Computed values

- 4H-silicon carbide, F dopant on a C site complexed with antisite C on the Si sublattice (F_C–C_Si), 4H polytype, charge +2, spin 1/2, on the hexagonal site of Si and the quasi-cubic site of C, about Cs symmetry, nucleus: C with 1 C at 1.56 Å and 3 Si at 1.92 to 1.94 Å, 1.56 Å from the atom with the most spin, mean of 2 alike: DFT-HSE06 principal ¹³C hyperfine value (smallest in size) -18.4 MHz, principal ¹³C hyperfine value (middle in size) -22.9 MHz, principal ¹³C hyperfine value (largest in size) -24.8 MHz, core-polarization part of the isotropic ¹³C hyperfine coupling 0.81 MHz